Calculated properties

compound	symmetry	method	bulk modulus [GPa]
Na4BaBi2	R-3m	PET-MAD-S 1.6 (machine-learned potential)	20
ordered In0.125Ga0.375Al0.5As	R3m	MACE-MPA-0 (machine-learned potential)	70
PSeCl	R3m	PET-OMAD-S+D3(BJ) (machine-learned potential)	35
ordered Sc3Ag2Al0.5In0.5	I4/mmm	PET-OMat-S (machine-learned potential)	76
CaMgPd2Ge2	P-3m1	PET-OMAD-S (machine-learned potential)	81
InGa3Al2As6	Pmm2	PET-OMAD-S (machine-learned potential)	62
BaB2HfO6	R-3	PET-MAD-S 1.6 (machine-learned potential)	98
InB4PAs4	I-4	PET-OMAD-S (machine-learned potential)	116
LuOH	R-3m	AM05	123
Ti4Pt4Pb3Si	Amm2	PBEsol	143
KIBr2	R-3m	PBEsol+D4	13
RbIn2ClBr2	I4/mmm	HSE06	16